With MS2, we obtain for InAl2PAs2 (space group I-4m2) (at 3 GPa) a V/N of 23 Å³/atom. With MACE-MPA-0 (machine-learned potential), we obtain for ReNiB$_2$ (space group Amm2) (remark: doubtful: it relaxed to a cell whose proportions differ from the given one's by over 8%) a V/N of 9 Å³/atom. Calculations on ScIn$_4$N$_5$ (space group I-4m2) with MS-PBEl yield a V/N of 16 Å³/atom. With PBEsol, we obtain for MgAu$_3$B (space group Pm-3m) a V/N of 16 Å³/atom.